Simulation summary

ordered Hf0.5Zr0.5SnS4 [I-4m2], (100) surface plane, 12.5 Å thick film
functional: HSE
electron affinity χ: 5.21 eV

Cs2CaI4 [I4/mmm], (100) surface plane, 9.1 Å thick film
functional: HSE
electron affinity χ: 1.58 eV

ordered Sn0.2Ge0.8S0.8Te0.2 [R3m], (11-20) surface plane, 5.8 Å thick film
functional: HSE
electron affinity χ: 3.98 eV

ordered BiSbS1.5Se1.5 [Pmc2_1], nanosheet, layer count 2
functional: mBEEF
remark: doubtful
electron affinity χ: 4.58 eV